DFT results

hexagonal RuY$_{3}$Ba (#194) by GGA-PBEsol -> lowest optical-branch frequency at the BZ center (negative for an imaginary mode) 49.37 cm-1
trigonal Zn$_{6}$S$_{5}$Se (#157), (10$\bar{1}$0) facet, 11.4 Å thin film by r²SCAN -> ionization potential (IP) 6.30 eV
VPdAu (I4mm), (110) surface, 9.7 Å film by DFT-LDA -> density of states within about 0.2 eV of the Fermi energy 0.998 states/eV per atom
ZrBi (P4/nmm), (001) surface, 12.5 Å film by rMS-RPBEl (remark: doubtful: it includes the strain energy of another functional's geometry) -> surface formation energy 0.19 J m⁻²
orthorhombic Ge$_{4}$Si$_{3}$ (#44), P$_\text{Si}$ (site 6 of 6), 1/12 substitution by r²SCAN -> calculated largest gap near E$_{F}$ 0.473 eV, calculated HOMO-LUMO gap 0.000 eV
rhombohedral Rh$_{3}$InNa$_{4}$Se$_{8}$ (#166) by rev-vdW-DF2 -> m$_{h}$* (harmonic average over directions) 0.679 m_0
monoclinic Ni$_{7}$Fe$_{5}$ (#12) by HSE (remark: doubtful: the cells may be in different spin or electronic states, so their differences needn't come from the stated change) -> spin polarisation near the Fermi level -44.59 %, maximum local spin moment 3.246 Bohr magnetons
LaYPd2 (P4/mmm) by r²SCAN -> density of states within about 0.4 eV of the Fermi energy 0.738 states/eV per atom
HgZn2S3 (Fdd2) by Stillinger-Weber (force field) -> lowest optical-branch frequency at the BZ center (negative for an imaginary mode) 43.50 cm-1
cubic GaCoMo (#216), (110) facet, 5.9 Å thin film by r2SCAN+rVV10 -> surface formation energy 2.97 J m⁻²
hexagonal Cu$_{3}$Pd$_{3}$Cr (#176), (0001) facet, 8.8 Å thin film by GGA-PBEsol (remark: not the ground state) -> surface formation energy 1.63 J m⁻²
monoclinic CoZr$_{2}$Ge$_{2}$ (#12) by GGA-PBEsol -> volume per atom 16.4 Å³/atom
tetragonal ordered Hf$_{0.8}$Ti$_{0.2}$Zn (#123), (101) facet, 9.5 Å thin film by HSE -> work function 3.89 eV
cubic IrRuMnGe (#216), (110) facet, 4.2 Å thin film by GGA-PBEsol (remark: doubtful) -> spin polarisation near the Fermi level 51.27 %
Mg2LaPd (Cmcm) by optPBE-vdW -> density of states within about 0.4 eV of the Fermi energy 0.605 states/eV per atom
orthorhombic SrCaMgPBi (#36) by HSE -> E$_{f}$ -1.03 eV/atom
HfAs (Cmcm), (001) surface, 17.5 Å film by r²SCAN -> density of states within about 0.2 eV of the Fermi energy 0.325 states/eV per atom
chalcopyrite SnMgSb$_{2}$, (110) facet, 6.9 Å thin film by HISS -> electron affinity (EA) 4.61 eV
ThOI2 (R3m), sheet, 2 layers by HSE06+D3(BJ) -> ionization potential (IP) 6.38 eV
tetragonal Zn$_{2}$La$_{3}$ (#139), (101) facet, 3.7 Å thin film by GGA-PBEsol -> density of states within about 0.2 eV of the Fermi energy 1.605 states/eV per atom
PdS (P42/mmc), (101) surface, 12.1 Å film by HISS -> calculated electronic band gap 1.71 eV [observed: bulk PdS (P42/m): band gap = 1.6 eV]
tetragonal CuAuSrGe$_{2}$ (#119) by GGA-PBEsol -> density of states within about 0.2 eV of the Fermi energy 0.318 states/eV per atom
tetragonal AgRuY$_{2}$C (#123), Zr$_\text{Y}$, 1/12 substitution by GGA-PBEsol -> density of states within about 0.4 eV of the Fermi energy 0.449 states/eV per atom
PbCl2-type calcium fluoride by HSE -> calculated largest gap near E$_{F}$ 9.834 eV, calculated HOMO-LUMO gap 9.834 eV [observed: CaF2 (Fm-3m): band gap = 12.0 eV (approximate value)]